Calculated properties

Calculations on fluorine substituting for oxygen in amorphous gallium zinc oxide with Ga:Zn = 5:1 (at an O site originally bonded to Ga at 1.85 Å, Ga at 1.85 Å, Ga at 1.89 Å, Fermi level at the conduction band minimum, against ½F2 and ½O2) with r2SCAN (remark: a learned potential made the glass; not checked against measurements; one site in one model; it settled at another place or with other bonds) yield a defect formation energy E^f[X^q] for q = +1 of 0.27 eV.

With a mean-field microkinetic model on optB88-vdW//rev-vdW-DF2 (worse than guessing on published processes), we obtain for thermal (non-plasma) ALD of MoSi₂ on the Mo/Si-terminated tetragonal MoSi₂(110) surface, MoOCl₄ first, then SiH₂I₂ (doses: 10 Pa for 2 s then 100 Pa for 10 s, with 5 s purges) (remark: this model missed its lab check; some by-products' volatility is assumed; a dose's limit may be the assumed depth at some temperatures) a lower limit of the ALD temperature window (scanned from 50 to 400 °C) of 375 °C and an ALD process window, max. temperature (50–400 °C scanned) of 400 °C.

Calculations on m-Hf₀.₅Zr₀.₅O₂ (space group P21/c) with substitutional Y at 6.25% of cation sites and Cl at 3.12% of anion sites (stress-free, one quasi-random Hf15Zr15Y2O62Cl2 cell) with HSE06 yield a mean static k value at fixed strain of 18.6, a smallest principal static relative permittivity, strain-clamped of 15.9, a second-largest principal static permittivity at constant strain of 19.4 and an ε_max^S (static, largest principal value) of 20.3.

Calculations on the C–Mg complex (C_O–Mg_Zr) in monoclinic ZrO₂ [P2₁/c, No. 14] (charge +1, spin 1/2, on the O site with 3 Zr at a mean 2.09 Å, about C1 symmetry, nucleus: O with 1 C at 1.36 Å and 2 Zr at 2.11 to 2.43 Å, 1.36 Å from the atom with the most spin) with PBEsol on HSE06 geometries (remark: this charge is never the stable one) yield a ¹⁷O isotropic hyperfine coupling constant of -16.3 MHz, an anisotropic part b of the ¹⁷O hyperfine interaction (A∥ = a_iso + 2b) of -17.6 MHz, an oxygen-17 quadrupole coupling constant (QCC) of -6.96 MHz and a spin density integrated over the atom's Voronoi cell of 0.108 electrons.

With r²SCAN on HSE06 geometries, we obtain for Y on Hf's site next to Zr on Hf's site in monoclinic HfO2 [P21/c] (charge 0, spin 1/2, about C1 symmetry) a summed spin population Σρ(Hf) of -0.04 electrons, a summed spin population Σρ(O) of 1.05 electrons, a summed spin population Σρ(Y) of -0.01 electrons and a summed spin population Σρ(Zr) of 0.00 electrons.

With r2SCAN, we obtain for a substitutional Sb impurity at the Mg site in orthorhombic ordered Mg₀.₅Zn₀.₅O [Pmc2₁, No. 26] (an ordered alloy) a d_NN(Sb–O) at q = +3 of 1.91 Å, a displacement of Sb from the lattice site in charge state +3 of 0.25 Å, a d_NN(Sb–O) at q = +1 of 2.02 Å and a displacement of Sb from the lattice site in charge state +1 of 0.14 Å.

Calculations on the P–vacancy complex (P_Si–V_N) in β-Si₃N₄ [P6₃/m, No. 176] (on the N site with 3 Si neighbours at a mean 1.74 Å, net spin 0 μB at charge -2 and 1 μB at charge -3) with DD-r²SCAN (remark: a lower electronic state was found; it has rearranged away from the named sites; such values missed their lab check) yield an emission bandwidth at 0 K for electron capture by a center of charge -2 of 0.52 eV and an emission linewidth at 0 K for hole capture by the -3 charge state of 0.42 eV.

With r2SCAN, we obtain for an additional S atom in a-WSi₂ (in one cell, at the most stable site, with nearby atoms Si 2.19, Si 2.36, Si 2.36, W 2.47 Å away, without zero-point energy) (remark: not checked against measurements; a most stable site has a host atom moved to another place, and a lower one may have been missed; a learned potential made the glass) a solution energy E_sol at the lowest-energy site (per atom, referenced to triplet S₂ gas) of -0.99 eV.

With HSE06 on r²SCAN geometries, we obtain for Zn₂SnO₄ (P₄₁₂₂) doped with 1.5×10^21 cm^-3 W on Sn sites (12.5% substitution) (periodic array of neutral dopants, at the undoped r2SCAN lattice, no spin-orbit coupling) (remark: this method missed its lab check; other states lie between the host-like edges) a calculated ΔE_g on doping (host-like band edges) of 0.147 eV.

With r2SCAN, we obtain for the Al–Ca complex (Al_Ga–Ca_Ga) in GaN (charge -1) (remark: such values missed their lab check) an initial-state N 1s BE shift vs. pristine bulk (one atom, 1.2 Å from defect center) of -1.65 eV, an initial-state N 1s BE shift vs. pristine bulk (one atom, 2.4 Å from defect center) of -0.46 eV, an initial-state N 1s BE shift vs. pristine bulk (one atom, 2.5 Å from defect center) of -0.50 eV, an initial-state N 1s ΔBE referenced to the defect-free host (1 atom, distance to defect center 2.8 Å, algebraic minimum over 2 nonequivalent sites at that distance) of -1.41 eV, an initial-state N 1s core-level binding energy shift relative to the pristine crystal for an atom 2.8 Å from the defect center (higher value of 2 inequivalent site types at that distance) of -1.30 eV and an initial-state N 1s BE shift vs. pristine bulk (one atom, 3.4 Å from defect center) of -0.59 eV.

With ωB97X-D3(BJ), we obtain for the reactant complex of the gas-phase ligand exchange InCl3 + SiH(CH3)3 → InHCl2 + SiCl(CH3)3 (singlet) a r_In–Cl (bond cleaved in the reaction) of 2.32 Å, a Mayer bond order of the reaction's scissile In–Cl bond of 0.95, a r_Si–H (bond cleaved in the reaction) of 1.54 Å, a Mayer bond order of the reaction's scissile Si–H bond of 0.67, a r(In–H) for the bond made in the reaction of 1.98 Å and a bond order (Mayer) of the In–H bond formed on going from reactants to products of 0.25.

Calculations on CH₃CHCH₂* → CH₃CHCH* + H* on the Si/Ti-terminated C54-TiSi₂(131) surface (lattice parameters a < b < c) with r²SCAN+rVV10//rev-vdW-DF2 (remark: not checked against measurements) yield an energy change of the surface reaction, each species adsorbed on its own of -0.04 eV.